Task: estimate the HSE06 on r2SCAN geometries result for an H atom (neighbours Zn at 1.66 Å (which has 3 O), Zn at 1.73 Å (3 O); nearest O at 2.49 and 2.51 Å) at interstitial H (charge -1; as H on metal; nearest metals Zn at 1.7 Å, Zn at 1.7 Å, Ga at 2.2 Å, In at 2.8 Å and In at 3.0 Å) in InGaZnO4 (amorphous) (remark: such values missed their lab check, which had only other elements; a learned potential made the glass; usually not the lowest form at this charge).
Answer: ²H QCC (C_Q) 0.056 MHz and EFG tensor asymmetry 0.26

Task: estimate the optB88-vdW//rev-vdW-DF2 result for the dissociation of adsorbed SiCl4 into adsorbed SiCl3 and Cl on N-covered, Si-terminated tetragonal MoSi2(112) (7.3 N nm⁻²) (in-plane cell area 1.24 nm²) (remark: the same calculation in rev-vdW-DF2 missed its lab check on clean surfaces' barriers; the surface itself rearranges; the layer rearranges into a lower form than its reference; the layer has a lower arrangement that the search missed; may include a further rebuilding of the surface).
Answer: reverse barrier referenced to the products adsorbed separately 1.67 eV

Q: What does RPBE//rev-vdW-DF2 give for the reaction NH3* + O* → NH2* + OH* on Al-terminated Al3Ti(110) (remark: the barrier may be too low, as DFT didn't follow the whole path)?
A: The activation energy relative to the separately adsorbed reactants is 0.99 eV.

Q: What does DFT (r2SCAN) give for S at the coincidence interface of Cu(001) with TiN(001) (substituting for Cu 1.4 Å from the interface plane, one solute atom per 0.83 nm², matched at 13:9 surface cells, rotated by 33.7°, TiN strained by 1.5% and 1.5%) (remark: not checked against measurements; an idealized interface, with no sites tried inside the TiN)?
A: The energy of the segregated solute minus that of the solute on a substitutional site in bulk Cu is -1.49 eV.

Q: What does r2SCAN+rVV10 give for an unsupported 5-cation-layer slab model of the brookite TiO2 (111) surface (clean slab, indexed to a 9.2 × 5.4 × 5.1 Å bulk cell) (remark: not checked against measurements)?
A: The mean metal–ligand bond distance ⟨d⟩ in metal layer 1 numbered from the surface and averaged over the two faces is 1.900 angstrom, the mean metal–ligand bond distance ⟨d⟩ in metal layer 2 numbered from the surface and averaged over the two faces is 1.940 angstrom and the mean metal–ligand bond distance ⟨d⟩ in metal layer 3 numbered from the surface and averaged over the two faces is 1.942 angstrom.

Q: What does PBEsol + Boltzmann transport give for Ti3AlC2 [P63/mmc] (remark: the same calculation in r2SCAN missed its lab check)?
A: The a-axis phonon-limited resistivity at 673 K is 31.4 μΩ·cm, the c-axis phonon-limited resistivity at 673 K is 147 μΩ·cm and the orientationally averaged phonon-limited resistivity at 673 K is 42.5 μΩ·cm.

Task: estimate the hybrid DFT (HSE06) result for a S_N center in β-Si3N4 (3-fold Si-coordinated N site, mean distance 1.74 Å, total magnetic moment 0 μB for q = -1 and 1 μB for q = -2, metastable configuration for q = -1) (remark: it has rearranged away from the named sites; one charge is never the lowest (negative U); from an extrapolated curve; such barriers missed their lab check, and real ones can be far lower).
Answer: classical barrier for electron capture at charge state -1 (configuration-coordinate diagram) 0.01 eV

Q: What does G₀W₀@r2SCAN + r2SCAN relaxation energies give for an As_O center in o-HfO2 [Pca2_1, No. 29] (substitutional site 4a, first coordination shell 3 × Hf and 1 × O, average site-to-neighbour distance 2.21 Å) (remark: an unsure finite-size correction; the host's gap may be too narrow; not converged with the cell's size; not checked against measurements)?
A: The trap level Et − Ev (5+/3+) is 2.31 eV.

Q: What does LAK on r2SCAN geometries give for a Ga atom (neighbours O at 1.80, 1.83 and 1.86 Å; H at 1.65 Å; nearest metal Ga at 2.89 Å; 1.61 Å from the defect) at an O vacancy holding one H (charge -1; as H on metal; the missing O was bonded to 1 In and 2 Ga; nearest metals Ga at 1.6 Å, Ga at 2.2 Å, In at 2.5 Å, Ga at 2.7 Å and Ga at 3.5 Å) in amorphous In-Ga-Zn oxide (In:Ga:Zn = 2:3:1) (remark: such values missed their lab check; a learned potential made the glass; it may ionize in a larger cell; metals trap two of the electrons, and in HSE06 such forms are almost never as stable as charge +1)?
A: The NQCC C_Q for Ga-71 is 14.3 MHz and the EFG tensor asymmetry is 0.44.

Q: What does harmonic transition-state theory on RPBE//rev-vdW-DF2 give for ligand dissociation (Al(N(CH3)2)3Br* → Al(N(CH3)2)2Br* + N(CH3)2*) on the Al/Sc termination of Al3Sc(111)?
A: The log10(kf/s⁻¹) at 200 °C is 6.9, the log10(kf/s⁻¹) at 300 °C is 8.1, the log10(kf/s⁻¹) at 400 °C is 8.9 and the log10(k_rev/s⁻¹) at 300 °C, per site at unit coverages is 3.3.

Task: estimate the DFT (r2SCAN) result for the (C_i–Te_Si) defect complex in Si (charge +2, C1 symmetry, local vibrational mode: the highest of 5, mainly a stretch of Si-C).
Answer: ω_harm 867 1/cm, harmonic mode frequency ω (64-site supercell, Brillouin zone sampled at one point) 878 1/cm, harmonic wavenumber ν̃ with the defect's carbon-12 atom replaced by carbon-13 841 1/cm and ω_harm (²⁸Si → ³⁰Si at one Si 1.80 Å from defect C) 861 1/cm

Task: estimate the detailed balance with unit sticking on optB88-vdW//rev-vdW-DF2 result for HCl adsorbed on the Ru(0001) surface (remark: the same calculation in rev-vdW-DF2 missed its lab check on binding energies; some starts fell apart, so it may be short-lived).
Answer: log10 of the desorption rate constant in s⁻¹ at 200 °C 10.5, log10 of the desorption rate constant in s⁻¹ at 300 °C 11.1 and log10 of the desorption rate constant in s⁻¹ at 400 °C 11.4

Q: What does HSE06 on r2SCAN+rVV10 geometries give for sphalerite-structure ZnO:Mg (25 at.% of cations) (zero external stress, random alloy modelled by one Zn36Mg12O48 SQS) (remark: not checked against measurements)?
A: The valence-band-edge shift from the wurtzite phase, referenced to the anions is 0.00 eV and the CBO with respect to the wurtzite phase (anion-aligned, positive if higher than in wurtzite) is -0.11 eV.

Q: What does r2SCAN+rVV10 give for SiH2I2 adsorbed on germanium (100)-(2×1) terminated with one H per dimer atom (intact molecule, surface coverage 0.78 nm^-2)?
A: The shortest non-bonded adsorbate I to surface H distance is 3.22 angstrom, the largest change in I-Si bond length on adsorption is 0.005 angstrom and the largest change in Si-H bond length on adsorption is 0.001 angstrom.

Task: estimate the DLPNO-CCSD(T)/CBS//B3LYP-D4 plus ωB97M-V/SMD solvation with no outer waters and a literature proton hydration energy result for the formation of [TeO2F4]²⁻(aq) and H⁺(aq) from [TeOF4(OH)]⁻(aq) (remark: the same calculation in ωB97M-V/SMD missed its lab check; the method's mean absolute error on like measurements is 4.4 log units).
Answer: ionisation constant pKa at 25 °C 8.7

Q: What does rev-vdW-DF2 give for a parallel bilayer of WS2 in AbA BcB stacking (sites lettered from the bottom, anions in capitals, doped by two symmetric gates, carriers at 300 K, atoms held fixed, steps are vacuum above minus below, each extrapolated to the plane midway between the outermost atoms) (remark: the same calculation in r2SCAN+rVV10 missed its lab check)?
A: The potential jump when doped with 3×10¹³ e⁻/cm² is -21.8 mV.